## T-phase (P4mm) BaTiO₃ (001) layer between two grounded Pt (001) contacts, 17 cation planes thick, ending in TiO2, fcc Pt strained to fit the film, abrupt single-domain model, with Hf in place of all the outermost cations at its top interface, polarized toward the top interface, at the interface that the polarization points away from
r2SCAN+rVV10 results
remark: not checked against measurements
surface density of contacts between the film's O and the electrode's Pt: 12.7 per nm²
shortest O(film)–Pt(electrode) distance: 2.11 Å
average O–Pt contact length (O in the film, Pt in the electrode): 2.11 Å
surface density of contacts between the film's Ti and the electrode's Pt: 25.4 per nm²
shortest Ti(film)–Pt(electrode) distance: 2.94 Å
average Ti–Pt contact length (Ti in the film, Pt in the electrode): 2.94 Å